{"compound": "Sc3Si (120)", "space_group": "No. 86", "method": "RPBE", "adsorption energy of N by RPBE [eV]": -2.93}
{"compound": "Sr2Cd3Ga (20-1)", "space_group": "No. 8", "method": "RPBE", "remark": "relaxed again to a volume 9% larger than its try's", "adsorption energy of N by RPBE [eV]": 0.32}
{"compound": "MgCuZn", "space_group": "No. 74", "method": "RPBE", "adsorption energy of N by RPBE [eV]": 0.29}
{"compound": "Fe2IrGa (110)", "space_group": "No. 216", "method": "RPBE", "adsorption energy of N by RPBE [eV]": -0.26}
{"compound": "Y2Ge (10-10)", "space_group": "No. 189", "method": "RPBE", "adsorption energy of N by RPBE [eV]": -2.67}
{"compound": "ZrTaN3 (100)", "space_group": "No. 62", "method": "RPBE", "adsorption energy of N by RPBE [eV]": 1.59}
{"compound": "Ti4ZnN2 (0001)", "space_group": "No. 194", "method": "RPBE", "adsorption energy of N by RPBE [eV]": -2.26}
{"compound": "ErTl7 (001)", "space_group": "No. 123", "method": "RPBE", "remark": "relaxed again to a volume 14% larger than its try's", "adsorption energy of N by RPBE [eV]": 0.40}
{"compound": "Ti4GeSb2 (110)", "space_group": "No. 140", "method": "RPBE", "adsorption energy of N by RPBE [eV]": -2.06}
{"compound": "ZnInGeAs3", "space_group": "No. 8", "method": "RPBE", "adsorption energy of N by RPBE [eV]": 1.76}
{"compound": "Tb3GeSe2", "space_group": "No. 71", "method": "RPBE", "adsorption energy of N by RPBE [eV]": 0.07}
{"compound": "Ni8ZnSi2 (123)", "space_group": "No. 71", "method": "RPBE", "adsorption energy of N by RPBE [eV]": -0.11}
{"compound": "Zr2CdIn (021)", "space_group": "No. 65", "method": "RPBE", "adsorption energy of N by RPBE [eV]": -1.68}
{"compound": "Fe2MnGe (110)", "space_group": "No. 225", "method": "RPBE", "remark": "relaxed again into space group I4/mmm", "adsorption energy of N by RPBE [eV]": -0.92}
{"compound": "Cr3NiP4 (101)", "space_group": "No. 6", "method": "RPBE", "adsorption energy of N by RPBE [eV]": -0.14}
{"compound": "Hf4Co2In3Ga2", "space_group": "P2/m", "system": "(100) surface", "method": "RPBE", "adsorption energy of N by RPBE [eV]": -1.16}
{"compound": "Y2Zn7Al (112)", "space_group": "No. 115", "method": "RPBE", "adsorption energy of N by RPBE [eV]": -0.71}
{"compound": "Mg3ZnN (100)", "space_group": "No. 221", "method": "RPBE", "adsorption energy of N by RPBE [eV]": -0.41}
{"compound": "δ′-Ti2N", "space_group": "I41/amd", "method": "RPBE", "adsorption energy of N by RPBE [eV]": -3.43}
{"compound": "Li2CuP (0001)", "space_group": "No. 194", "method": "RPBE", "adsorption energy of N by RPBE [eV]": 1.43}
{"compound": "chalcopyrite MgGeAs2", "method": "RPBE", "adsorption energy of N by RPBE [eV]": 1.41}
{"compound": "Tm4PtGe3 (001)", "space_group": "No. 25", "method": "RPBE", "adsorption energy of N by RPBE [eV]": -0.58}
{"compound": "Sr3Hg2Tl (010)", "space_group": "No. 65", "method": "RPBE", "remark": "relaxed again to a volume 10% larger than its try's", "adsorption energy of N by RPBE [eV]": 0.59}
{"compound": "Tb4FeGa6Ge6", "space_group": "Im-3m", "system": "(111) surface", "method": "RPBE", "adsorption energy of N by RPBE [eV]": 0.35}